Calculated properties

## Rb3Na3MgI8 (space group No. 166)
r2SCAN+rVV10 results
formation energy: -1.49 eV/atom

## PtCu2Zn6 (space group No. 164)
r2SCAN results
formation energy: -0.19 eV/atom